Computed values

| Formula | System | Functional | Transition-state Bader charge of the reacting W atom [e] | Transition-state Bader charge of the reacting N atom [e] | Transition-state Bader charge of the reacting Mo atom [e] | Transition-state Bader charge of the reacting Cl atom [e] |
|---|---|---|---|---|---|---|
| clean W(110) surface | reaction [C4H10N]* + MoCl5 → Cl* + [C4H10N]MoCl4* at a full inhibitor layer of butylamine (bound by BuNH2 → C4H10N* + ½ H2; 6.1 per nm²), less one molecule per cell,, 1.48 nm² cell | r2SCAN+rVV10 | 0.17 | -1.26 | 1.17 | -0.64 |